Calculated properties

When a surface In atom (bonded to 5 O, and to Cl of the adsorbate; 1.0 Å below the adsorbate-free surface's top heavy atom; one of 2 alike) beside reacted TaCl5 (split into Cl4Ta (on In and O) and Cl (on In)) on pristine bixbyite-type In₂O₃(111) (at a coverage of 0.56/nm²) is calculated with r²SCAN ΔSCF on r²SCAN+rVV10 geometries (remark: its lab check passed, but had no case like this; other products may be lower), the XPS chemical shift of In 3d5/2 from the substrate component is 0.10 eV, the initial-state In 3d5/2 chemical shift referenced to the substrate signal is 0.04 eV and the ΔBE_final(In 3d5/2) vs. substrate peak is 0.06 eV.